Simulation summary

formula  case  functional  remark  site spin magnetisation (Voronoi-cell integration) [electrons]
Si  Tc(i), charge -1, spin 1, about Td symmetry, nucleus: Si with 4 Si at 2.35 to 2.36 Å, 8.17 Å from the atom with the most spin, mean of 12 alike  DD-PBE0 on HSE06 geometries  sensitive to the k-mesh  0.006
4H-CSi  C(Si)-H(i) associate, 4H polytype, charge 0, spin 1/2, on the hexagonal site of Si, about Cs symmetry, nucleus: C with 1 H at 1.09 Å and 3 Si at 1.85 Å, 2.74 Å from the atom with the most spin  r2SCAN on HSE06 geometries  -  0.051